[scalar-relativistic Hartree-Fock] O + As system (two neutral atoms in free space), head-on impact, CM-frame energies, lowest electronic state obtained (remark: not checked against measurements): classical turning point at 1 eV = 1.355 Å, classical turning point at 3 eV = 1.302 Å, classical turning point at 10 eV = 1.184 Å, classical turning point at 30 eV = 1.032 Å, classical turning point at 100 eV = 0.826 Å, classical turning point at 300 eV = 0.605 Å
[scalar-relativistic ωB97M-V] Cr + Nb system (two neutral atoms in free space), head-on impact, CM-frame energies, lowest electronic state obtained (remark: not checked against measurements): classical turning point at 1 eV = 1.619 Å, classical turning point at 3 eV = 1.512 Å, classical turning point at 10 eV = 1.368 Å, classical turning point at 30 eV = 1.204 Å, classical turning point at 100 eV = 0.992 Å, classical turning point at 300 eV = 0.796 Å
[scalar-relativistic CCSD(T)] Mg + Pd system (two neutral atoms in free space), head-on impact, CM-frame energies, lowest electronic state obtained (remark: not checked against measurements; less sure, as one determinant describes the pair poorly): classical turning point at 1000 eV = 0.510 Å
[scalar-relativistic Hartree-Fock] N + Al system (two neutral atoms in free space), head-on impact, CM-frame energies, lowest electronic state obtained (remark: not checked against measurements): classical turning point at 1 eV = 1.499 Å, classical turning point at 3 eV = 1.377 Å, classical turning point at 10 eV = 1.183 Å, classical turning point at 30 eV = 0.972 Å, classical turning point at 100 eV = 0.681 Å, classical turning point at 300 eV = 0.4746 Å
[scalar-relativistic PBE0] an isolated pair of neutral Sn and Lu atoms, lowest electronic state found, head-on collision, by centre-of-mass energy (remark: not checked against measurements): classical turning point at 1000 eV = 0.731 Å, classical turning point at 3000 eV = 0.538 Å
[scalar-relativistic r²SCAN] Al + Nb system (two neutral atoms in free space), head-on impact, CM-frame energies, lowest electronic state obtained (remark: not checked against measurements): classical turning point at 1000 eV = 0.510 Å, classical turning point at 3000 eV = 0.3367 Å
[scalar-relativistic Hartree-Fock] He + Tl system (two neutral atoms in free space), head-on impact, CM-frame energies, lowest electronic state obtained (remark: not checked against measurements; lacks spin-orbit coupling, which matters here): classical turning point at 1 eV = 1.962 Å, classical turning point at 3 eV = 1.615 Å, classical turning point at 10 eV = 1.267 Å, classical turning point at 30 eV = 0.985 Å, classical turning point at 100 eV = 0.701 Å
[scalar-relativistic CCSD(T)] O + Bi system (two neutral atoms in free space), head-on impact, CM-frame energies, lowest electronic state obtained (remark: not checked against measurements): classical turning point at 300 eV = 0.732 Å, classical turning point at 1000 eV = 0.511 Å
[scalar-relativistic CCSD(T)] V + Cd system (two neutral atoms in free space), head-on impact, CM-frame energies, lowest electronic state obtained (remark: not checked against measurements): classical turning point at 1000 eV = 0.604 Å, classical turning point at 3000 eV = 0.420 Å
[scalar-relativistic PBE0] isolated Na⁰–Na⁰ atom pair, head-on impact, CM-frame energies, lowest electronic state obtained (remark: not checked against measurements): classical turning point at 1 eV = 1.877 Å, classical turning point at 3 eV = 1.578 Å, classical turning point at 10 eV = 1.267 Å, classical turning point at 30 eV = 1.027 Å, classical turning point at 100 eV = 0.782 Å, classical turning point at 300 eV = 0.516 Å
[scalar-relativistic ωB97M-V] Fe + Tc system (two neutral atoms in free space), head-on impact, CM-frame energies, lowest electronic state obtained (remark: not checked against measurements): classical turning point at 1000 eV = 0.598 Å, classical turning point at 3000 eV = 0.4186 Å
[scalar-relativistic MP2] Br + In system (two neutral atoms in free space), head-on impact, CM-frame energies, lowest electronic state obtained (remark: not checked against measurements): classical turning point at 1000 eV = 0.668 Å, classical turning point at 3000 eV = 0.4718 Å
[scalar-relativistic r²SCAN] Na + Xe system (two neutral atoms in free space), head-on impact, CM-frame energies, lowest electronic state obtained (remark: not checked against measurements; the basis may hold a barely bound electron too tightly): classical turning point at 3000 eV = 0.3498 Å
[scalar-relativistic r²SCAN] Zr + Sb system (two neutral atoms in free space), head-on impact, CM-frame energies, lowest electronic state obtained (remark: not checked against measurements): classical turning point at 300 eV = 0.951 Å, classical turning point at 1000 eV = 0.701 Å, classical turning point at 3000 eV = 0.4967 Å
[scalar-relativistic ωB97M-V] Ca + Fe system (two neutral atoms in free space), head-on impact, CM-frame energies, lowest electronic state obtained (remark: not checked against measurements): classical turning point at 1000 eV = 0.4988 Å, classical turning point at 3000 eV = 0.333 Å
[scalar-relativistic PBE0] Se + Au system (two neutral atoms in free space), head-on impact, CM-frame energies, lowest electronic state obtained (remark: not checked against measurements): classical turning point at 1 eV = 1.842 Å, classical turning point at 3 eV = 1.764 Å, classical turning point at 10 eV = 1.612 Å, classical turning point at 30 eV = 1.413 Å, classical turning point at 100 eV = 1.164 Å, classical turning point at 300 eV = 0.934 Å
[scalar-relativistic r²SCAN] S + Rh system (two neutral atoms in free space), head-on impact, CM-frame energies, lowest electronic state obtained (remark: not checked against measurements): classical turning point at 1000 eV = 0.547 Å, classical turning point at 3000 eV = 0.3746 Å
[scalar-relativistic CCSD(T)] Xe + Pt system (two neutral atoms in free space), head-on impact, CM-frame energies, lowest electronic state obtained (remark: not checked against measurements): classical turning point at 300 eV = 1.034 Å, classical turning point at 1000 eV = 0.774 Å, classical turning point at 3000 eV = 0.569 Å
[scalar-relativistic Hartree-Fock] F + Lu system (two neutral atoms in free space), head-on impact, CM-frame energies, lowest electronic state obtained (remark: not checked against measurements): classical turning point at 1000 eV = 0.4881 Å, classical turning point at 3000 eV = 0.334 Å
[scalar-relativistic PBE0] Sc + Au system (two neutral atoms in free space), head-on impact, CM-frame energies, lowest electronic state obtained (remark: not checked against measurements): classical turning point at 1 eV = 1.881 Å, classical turning point at 3 eV = 1.784 Å, classical turning point at 10 eV = 1.594 Å, classical turning point at 30 eV = 1.362 Å, classical turning point at 100 eV = 1.095 Å, classical turning point at 300 eV = 0.863 Å
[scalar-relativistic LDA] isolated W⁰–W⁰ atom pair, head-on impact, CM-frame energies, lowest electronic state obtained (remark: not checked against measurements): classical turning point at 300 eV = 0.972 Å, classical turning point at 1000 eV = 0.754 Å, classical turning point at 3000 eV = 0.576 Å
[scalar-relativistic LDA] Na + Kr system (two neutral atoms in free space), head-on impact, CM-frame energies, lowest electronic state obtained (remark: not checked against measurements): classical turning point at 1 eV = 2.187 Å, classical turning point at 3 eV = 1.901 Å, classical turning point at 10 eV = 1.580 Å, classical turning point at 30 eV = 1.265 Å, classical turning point at 100 eV = 0.924 Å, classical turning point at 300 eV = 0.691 Å
[scalar-relativistic PBE0] an isolated pair of neutral As and Nb atoms, lowest electronic state found, head-on collision, by centre-of-mass energy (remark: not checked against measurements): classical turning point at 1 eV = 1.807 Å, classical turning point at 3 eV = 1.738 Å, classical turning point at 10 eV = 1.592 Å, classical turning point at 30 eV = 1.380 Å, classical turning point at 100 eV = 1.109 Å, classical turning point at 300 eV = 0.855 Å
[scalar-relativistic PBE0] an isolated pair of neutral Te and Lu atoms, lowest electronic state found, head-on collision, by centre-of-mass energy (remark: not checked against measurements): classical turning point at 1000 eV = 0.737 Å, classical turning point at 3000 eV = 0.543 Å